Simulation summary

NdMn3V4O12 (Im-3), (321) surface | r²SCAN | E_surf: 1.44 J m-2
Mo2 Nb3 Ta2(21-37) surface (R-3m) | r²SCAN | E_surf: 2.91 J m-2
Au2 Cd1 Sm2 (P4/mbm) | r2SCAN+rVV10 | {001} Wulff area fraction: 1.9 %
Cd3 Hg8 Te12 V1 (P1) | r2SCAN+rVV10 | maximum atomic magnetic moment μ_max: 2.45 Bohr magnetons | magnetic polarization J: 0.00 T | magnetic energy difference ΔE = E_other − EFM (lowest-energy other order): -5 meV per magnetic atom
Al1 Sn1 Ti6(0001) surface (P-6m2) | r²SCAN | E_surf: 1.90 J m-2
Cs1 Hg1 Te3 Y1 (Cmcm) | r2SCAN+rVV10 | shear modulus G: 14 GPa | Young's modulus of elasticity: 36 GPa
Cr1 Se8 Ti3 (R-3m) | r2SCAN+rVV10 | maximum atomic magnetic moment μ_max: 2.71 Bohr magnetons | magnetic polarization J: 0.00 T | Fermi-level spin polarization magnitude: 0.00 % | magnetic energy difference ΔE = E_other − EFM (lowest-energy other order): -12 meV per magnetic atom
Y24Al7ReO48 (P1) | HSE | calculated band gap: 2.43 eV
I2 Se2 V1 (C2/m) | r2SCAN+rVV10 | total magnetic moment per atom: 0.00 μB per atom
O8 Ti1 Zr3 (P1) | G0W0 from r2SCAN | calculated Eg (G0W0): 5.30 eV
AuAl7W12O48 (P1) | r²SCAN | volume per atom: 15.5 Å³ per atom
Be1 N2 Ti4(131) surface (Cmcm) | r²SCAN | E_surf: 2.42 J m-2